| Formula | Symmetry | Theory | Remark | Highest optical phonon frequency at Γ [cm⁻¹] |
|---|---|---|---|---|
| MnZnF₄ | Pnc2, No. 30 | PET-OMat-S (machine-learned potential) | not the ground state; without LO-TO splitting | 460 |
| LaGa₂ | P6/mmm, No. 191 | AM05 | without LO-TO splitting | 247 |
| PbSnS₃ | Cmcm, No. 63 | DFT (PBEsol) | without LO-TO splitting | 315 |
| Cu2TiN2 | P-3m1 | DFT (PBEsol) | without LO-TO splitting | 575 |
| YInAl2O6 | Cm | r2SCAN meta-GGA | without LO-TO splitting | 817 |
| Pd₅Au | P4/mmm, No. 123 | DFT (PBEsol) | without LO-TO splitting | 221 |
| ScTi₂InN | P4/mmm, No. 123 | PET-OMat-S (machine-learned potential) | without LO-TO splitting | 546 |
| ordered Sn₀.₅Si₀.₅O₂ | Cmmm, No. 65 | DFT (PBEsol) | without LO-TO splitting | 826 |
| Pd8Al | I4/mmm | PET-OMat-S (machine-learned potential) | without LO-TO splitting | 217 |
| VMnCoPd | Pmmm, No. 47 | DFT (PBEsol) | doubtful; without LO-TO splitting | 278 |
| MgLi₂SnS₄ | P4̄2m, No. 111 | PET-OMAD-S (machine-learned potential) | without LO-TO splitting | 390 |
| TaPd₂Au | I4/mmm, No. 139 | HSE06 hybrid DFT | without LO-TO splitting | 198 |
| Na₂ZnSiSe₄ | I4̄, No. 82 | DFT (PBEsol) | without LO-TO splitting | 415 |
| LaCu₅ | F4̄3m, No. 216 | HSE06 hybrid DFT | without LO-TO splitting | 248 |
| V2Mn | I4/mmm | DFT-LDA | without LO-TO splitting | 364 |
| TiNiAl | P6₃/mmc, No. 194 | PET-OMat-S (machine-learned potential) | without LO-TO splitting | 348 |
| ordered Sn₀.₂Ge₀.₈Se₀.₄Te₀.₆ | R3m, No. 160 | PET-MAD-S 1.6 (machine-learned potential) | doubtful: it relaxed to a cell whose proportions differ from the given one's by over 8%; without LO-TO splitting | 196 |
| Zr5Ni2Au | P-4m2 | EAM (force field) | without LO-TO splitting | 324 |
| Au2Pb5 | R-3m | DFT (PBEsol) | without LO-TO splitting | 103 |
| NbAlN | P4/nmm | DFT (PBEsol) | without LO-TO splitting | 554 |
| Fe3NiSi4 | R3 | SevenNet-l3i5 (machine-learned potential) | without LO-TO splitting | 434 |
| SnSb₂O₆ | P3̄1m, No. 162 | DFT (PBEsol) | without LO-TO splitting | 631 |
| PoSe₂ | R3̄m, No. 166 | r2SCAN+rVV10 | without LO-TO splitting | 201 |
| MnFe₂CoNi | P4mm, No. 99 | PET-OMat-S (machine-learned potential) | without LO-TO splitting | 289 |